Simulation summary

Zn6SeTe5 in No. 156, ε_[1-100] = +2%, uniaxial by PET-OMAD-S+D3(BJ) (machine-learned potential) => energy relative to the unstrained cell 2.120 meV/atom, uniaxial stress, positive in tension 1.300 GPa
HfSTe, freestanding sheet, in-plane εxx = εyy = +1.5% by DFT-PBEsol => energy relative to the unstrained cell 3.990 meV/atom, mean in-plane stress, positive in tension 1.190 N/m
fluorite magnesium fluoride in No. 225, ε_[110] = -1%, uniaxial by DFT-PBE => energy relative to the unstrained cell 0.145 meV/atom, uniaxial stress, positive in tension -0.322 GPa
NbCoTe2, freestanding sheet, in-plane εxx = εyy = -1% by DFT-r2SCAN => energy relative to the unstrained cell 2.307 meV/atom, mean in-plane stress, positive in tension -1.137 N/m
LiNbO3-type lithium tantalate, biaxial ε∥ = +2.4%, (0001) plane by DFT-PBE => energy relative to the unstrained cell 7.721 meV/atom, mean in-plane stress, positive in tension 4.874 GPa
wurtzite cuprous chloride in No. 186, +1.6% uniaxial deformation along [1-100], cell otherwise fixed by DFT (LDA) (remark: doubtful: it includes the strain energy of another functional's geometry) => energy relative to the unstrained cell 13.89 meV/atom
TiMoSi4 in No. 38, biaxial ε∥ = +2%, (001) plane by PET-MAD-S 1.6 (machine-learned potential) => energy relative to the unstrained cell 10.56 meV/atom, mean in-plane stress, positive in tension 6.185 GPa
BiSb3Te6 in R3m, +1% biaxial strain in the (0001) plane, other dimensions held by SevenNet-0+D3(BJ) (machine-learned potential) => energy relative to the unstrained cell 1.796 meV/atom, mean in-plane stress, positive in tension 0.864 GPa
Ba3Ti2SnO9 in No. 65, biaxial ε∥ = -2%, (001) plane by MACE-MPA-0 (machine-learned potential) => energy relative to the unstrained cell 10.72 meV/atom, mean in-plane stress, positive in tension -6.641 GPa
rhombohedral aluminium carbide in No. 166, biaxial ε∥ = +1.5%, (0001) plane by DFT-PBEsol => energy relative to the unstrained cell 6.680 meV/atom, mean in-plane stress, positive in tension 6.064 GPa
MoSe2, sheet, -2% biaxial strain in its plane by MACE-MPA-0+D3(BJ) (machine-learned potential) => energy relative to the unstrained cell 11.92 meV/atom, mean in-plane stress, positive in tension -3.274 N/m
TiNbSi4 in No. 22, biaxial ε∥ = +1.5%, (100) plane by MACE-MPA-0 (machine-learned potential) => energy relative to the unstrained cell 8.015 meV/atom, mean in-plane stress, positive in tension 5.710 GPa